DFT results

CrBe19O20 (space group P-4m2, No. 115) | r2SCAN+U | density 3.20 g/cm3 | formation energy ΔE_cp relative to the most competing phases 19 meV atom⁻¹
SnLa2Te7 (space group Cmmm, No. 65) | vdW-DF-cx | density 6.76 g/cm3 | formation energy ΔE_cp relative to the most competing phases 26 meV atom⁻¹ | N(E_F) 0.33 per eV per atom
ReZr8 (space group R-3, No. 148) | r²SCAN | density 7.61 g/cm3 | formation energy ΔE_cp relative to the most competing phases 14 meV atom⁻¹ | cohesion energy 5.96 eV per atom | N(E_F) 1.20 per eV per atom
GaPtTiLi (space group P63mc, No. 186) | HSE | density 8.62 g/cm3 | formation energy ΔE_cp relative to the most competing phases 252 meV atom⁻¹